{"compound": "BaAlNbO5", "space_group": "C2/c, no. 15", "method": "HSE06", "density [g/cc]": 4.996, "average nearest-neighbor distance ⟨dNN⟩ [Å]": 1.925, "length of lattice vector a [Å]": 7.049, "cell parameter along the b axis [Å]": 9.325, "unit-cell parameter c [Å]": 7.512, "cell angle beta (conventional cell) [degrees]": 114.8}
{"compound": "BaSr2MoN4", "space_group": "Pmn21, no. 31", "method": "HISS", "calculated widest band gap in the vicinity of the Fermi level [eV]": 3.610, "calculated occupied-unoccupied gap [eV]": 3.610}
{"compound": "(110)-oriented MgHfZrPd surface", "space_group": "P4mm, no. 99", "system": "9.2 Å film", "method": "r2SCAN+SOC", "remark": "doubtful: it includes the strain energy of another functional's geometry", "surface energy [J m⁻²]": 1.64}
{"compound": "Pt3CuAl2", "space_group": "P4/mmm", "system": "(110) surface, 4.0 Å film", "method": "PBEsol", "surface energy [J m⁻²]": 1.81}
{"compound": "ordered Cd0.5Zn0.5Te", "space_group": "R3m, no. 160", "system": "neutral Zn on the Te site (next to 1 Cd and 3 Zn), under -3% of biaxial strain in the (0001) plane ({111} on the underlying cubic axes), 28-atom cell, from the pure elements", "method": "PBEsol", "energy of formation [eV]": 3.15}
{"compound": "KICl2", "space_group": "R-3m, no. 166", "method": "HISS", "calculated widest band gap in the vicinity of the Fermi level [eV]": 3.765, "calculated occupied-unoccupied gap [eV]": 3.765}
{"compound": "Rb2KAt3", "space_group": "P-3m1, no. 164", "method": "PBEsol", "electron effective mass [m₀]": 0.26}
{"compound": "Hf2TaSn2Se10", "space_group": "C2/m, no. 12", "method": "r²SCAN", "density of states N(E) averaged over approximately EF ± 0.4 eV [states/eV per atom]": 0.172}
{"compound": "Fe2Co", "space_group": "P-6m2, no. 187", "method": "PET-OMat-S (machine-learned potential)", "mean atomic volume [A^3/atom]": 10.1}
{"compound": "Pd5Au2Cu", "space_group": "I4/mmm, no. 139", "system": "Pt on the Pd site (next to 4 Au and 8 Pd), 1 in 20", "method": "PBEsol", "energy of substitution [eV]": 0.03}
{"compound": "SnWMoS6", "space_group": "Cm, no. 8", "system": "sheet, 2 layers", "method": "MACE-MPA-0+D3(BJ) (machine-learned potential)", "cleavage energy [J m⁻²]": 0.46}
{"compound": "Mg3Au", "space_group": "P31m, no. 157", "method": "PBEsol", "length of lattice vector a [Å]": 8.048, "unit-cell parameter c [Å]": 8.456}